Mn4FeC2 (P1) by DFT-PBE -> lattice constant a 4.476 Å, length of lattice vector b 4.963 Å, unit-cell parameter c 6.224 Å